Simulation summary

crystal  symmetry  case  method  remark  result
BaMg₂As₂O₈  No. 148  at p = 4.5 GPa  GGA-PBEsol  -  static dielectric constant 9.2
Co₃NiCu₂Sn₂  No. 69  -  MACE-MPA-0 (machine-learned potential)  -  Hill-averaged shear modulus G_H 61.82 GPa; polycrystalline Young's modulus (Hill) 163.1 GPa; highest Γ-point phonon frequency of the simulation cell 238.5 1/cm; mixing enthalpy with respect to P4/mmm Ni₂CuSn and P4/mmm Co₂CuSn 2.611 meV per atom; Poisson's ratio (Voigt–Reuss–Hill average) 0.319; longitudinal wave velocity of the polycrystalline aggregate 4.966 km s⁻¹
InMnGaF₆  No. 149  under biaxial strain of -3% in the (0001) plane  HSE  doubtful: two programs disagree under PBEsol  calculated band gap 4.51 eV
VFeSb  No. 194  +3% uniaxial deformation along [11̄00]  r²SCAN  doubtful: the cells may differ in a second way, such as a distortion that only some of them made, so their differences needn't come from the stated change  average volume per atom 15.6 Å³ per atom
Ga₃Al₂AsSb₄  No. 160  -0.8% uniaxial deformation along [0001]  PET-MAD-S 1.6 (machine-learned potential)  -  average volume per atom 27.8 Å³ per atom
Zr₄PdZn  No. 123  -  LDA (VWN)+SOC  -  calculated band gap 0.00 eV
CsKLiSb  R3m  -  PET-OMat-S (machine-learned potential)  -  average volume per atom 43.3 Å³ per atom
TlSbTeO₆  No. 149  under biaxial strain of -2% in the (0001) plane  GGA-PBEsol  -  average volume per atom 16.3 Å³ per atom
LuLaC₂  No. 166  with the lattice vectors of LuLaO₂  GGA-PBEsol  -  out-of-plane (c-axis) ρλ product 7.262 10⁻¹⁶ Ω m²
LuSbS  No. 139  -  GGA-PBEsol  -  electronic DOS in a window of about ±0.2 eV centered on the Fermi energy 0.067 states/eV per atom; Hill-averaged shear modulus G_H 40.10 GPa; polycrystalline Young's modulus (Hill) 103.5 GPa; elastic stiffness coefficient c11 142.9 GPa; elastic stiffness coefficient c12 90.55 GPa; elastic stiffness coefficient c13 26.60 GPa
LuSbI₆  No. 5  -  r²SCAN+D3(BJ)  without LO-TO splitting  highest Γ-point phonon frequency 161 1/cm
Li2AlInSeS3  P1  -  PET-OMat-S (machine-learned potential)  -  Hill-averaged shear modulus G_H 19.31 GPa; polycrystalline Young's modulus (Hill) 49.70 GPa; highest Γ-point phonon frequency of the simulation cell 413.2 1/cm; mixing enthalpy with respect to C2 Li₂Al₂SeS₃ and C2 Li₂In₂SeS₃ -0.854 meV per atom; Poisson's ratio (Voigt–Reuss–Hill average) 0.287; longitudinal wave velocity of the polycrystalline aggregate 4.604 km s⁻¹